DFT results

1. BaFeRhO6 in P312, at 300 K: r²SCAN+U lattice thermal conductivity within one 100 nm grain (a) 5.6 W/(m K), lattice thermal conductivity within one 100 nm grain (b) 5.6 W/(m K), lattice thermal conductivity within one 100 nm grain (c) 2.2 W/(m K)
2. rhombohedral AlCuP₂Se₆ in R3, #146, T = 600 K: r²SCAN+rVV10 lattice thermal conductivity within one 100 nm grain (a) 1.1 W/(m K), lattice thermal conductivity within one 100 nm grain (b) 1.1 W/(m K), lattice thermal conductivity within one 100 nm grain (c) 0.29 W/(m K)
3. monoclinic Ca₄N₄Si in P2₁/c, #14, T = 300 K: DFT (r2SCAN) lattice thermal conductivity within one 100 nm grain (a) 3.1 W/(m K), lattice thermal conductivity within one 100 nm grain (b) 2.4 W/(m K), lattice thermal conductivity within one 100 nm grain (c) 2.2 W/(m K)
4. rhombohedral Fe₂MnO₂₄P₆Sb₂ in R3̄, #148, T = 300 K: r²SCAN+U lattice thermal conductivity within one 100 nm grain (a) 1.2 W/(m K), lattice thermal conductivity within one 100 nm grain (b) 1.2 W/(m K), lattice thermal conductivity within one 100 nm grain (c) 1.1 W/(m K)